Computed values

ordered Hf0.5Zr0.5O2 (Pc), pair made of a nitrogen substitutional on oxygen and a tungsten substitutional on hafnium (NO–WHf), polar orthorhombic phase, Hf and Zr in alternate (001) planes, charge -1, spin 1, on the O site with 2 Hf and 2 Zr at a mean 2.19 Å, about C1 symmetry, nucleus: Zr with 6 O at 2.11 to 2.33 Å and 1 N at 2.18 Å, 3.35 Å from the atom with the most spin by HSE06 (remark: hardly checked against measurements for such a metal; the isotropic part is numerically unsure by about 3 MHz; the isotropic part lacks core polarization) → isotropic component of the ⁹¹Zr hyperfine tensor -8.83 MHz
baddeleyite (ZrO2), pair made of a gallium substitutional on zirconium and a nitrogen substitutional on oxygen (GaZr–NO), charge -1, spin 1/2, on the O site with 3 Zr at a mean 2.09 Å, about C1 symmetry, nucleus: Zr with 6 O at 2.05 to 2.30 Å and 1 N at 2.21 Å, 2.21 Å from the atom with the most spin by DD-PBE0 on HSE06 geometries (remark: this charge is never the stable one; the isotropic part is numerically unsure by about 3 MHz; the isotropic part lacks core polarization) → isotropic component of the ⁹¹Zr hyperfine tensor 13.2 MHz